At the r2SCAN+D3(BJ) level, S-site P (site 1 of 2) in monoclinic In₃Ga₃S₂Te₄ (space group Cm) (1/6 substitution) (remark: doubtful) shows a substitutional energy of 1.92 eV.

At the SevenNet-l3i5 (machine-learned potential) level, Zn-site Cd (site 1 of 2) in monoclinic MgZn₂Te₃ (space group P2₁) (1/8 substitution) shows a substitutional energy of 0.07 eV.